Simulation summary

Calculations on a LiBeAs(11-20) slab (space group No. 186) (film thickness 3.8 Å) with DFT (PBEsol) yield an ionization potential of 3.90 eV. With HSE06 hybrid DFT, we obtain for a BeCu2Br4(100) slab (space group No. 121) (film thickness 5.6 Å) an ionization potential of 6.82 eV. Calculations on the (11-20) surface of SnGe4SSe4 (space group R3m) (7.9 Å film) with HSE06 hybrid DFT yield an ionization potential of 5.18 eV. Calculations on the (010) surface of CsTlTeSe2 (space group C2/m) (5.4 Å film) with r²SCAN+rVV10 yield an ionization potential of 3.91 eV. Calculations on a Pb4S2SeTe(100) slab (space group No. 12) (film thickness 7.0 Å) with DFT (PBEsol) yield an ionization potential of 5.24 eV. Calculations on a GaAl4P4As(010) slab (space group No. 8) (film thickness 7.8 Å) with DFT (PBEsol) yield an ionization potential of 5.61 eV. With DFT (PBEsol), we obtain for an orthorhombic BeSiN2(010) slab (film thickness 14.4 Å) an ionization potential of 6.42 eV. With HSE06 hybrid DFT, we obtain for As at the Se position (As_{Se}) (site 1 of 5) in a sheet of Ga8Te3Se5 (10% As doping) (remark: doubtful) an ionization potential of 5.94 eV. Calculations on a Rb3AuSn4(100) slab (space group No. 59) (film thickness 10.6 Å) with DFT (PBEsol) yield an ionization potential of 3.02 eV. Experimentally, HgSe (F-43m) has an ionisation energy of 5.8 eV (photoelectric threshold). With rVV10, we obtain for a sheet of HgSe (space group No. 62) (N = 2 layers) an ionization potential of 5.26 eV. With r²SCAN+D3(BJ), we obtain for neutral Se on the In site (Se_{In}) (site 1 of 3) in a sheet of In7GaSe8 (supercell of 32 atoms) (remark: doubtful) an ionization potential of 6.16 eV. With r²SCAN+D3(BJ), we obtain for a sheet of NiO2 (space group No. 166) (N = 2 layers) an ionization potential of 8.57 eV. Calculations on a Pb4SnSeTe4(11-20) slab (space group No. 166) (film thickness 9.0 Å) with HSE06 hybrid DFT yield an ionization potential of 4.89 eV. With SG4, we obtain for an In6PSb5(110) slab (space group No. 12) (film thickness 7.9 Å) an ionization potential of 4.19 eV. With DFT (PBEsol), we obtain for a Rb2AuCl(10-10) slab (space group No. 166) (film thickness 6.8 Å) an ionization potential of 4.27 eV. With HSEsol, we obtain for a SrGeV2O8(100) slab (space group No. 12) (film thickness 12.6 Å) an ionization potential of 7.37 eV.